Computed values

[MACE-MPA-0 (machine-learned potential)] Sr₂HfTiO₆ [Fm3̄m, No. 225] (remark: doubtful: the cell and its end members may not have kept one structure): ΔH_mix relative to SrTiO₃ (Pm3̄m) and SrHfO₃ (Pm3̄m) = 5.053 meV per atom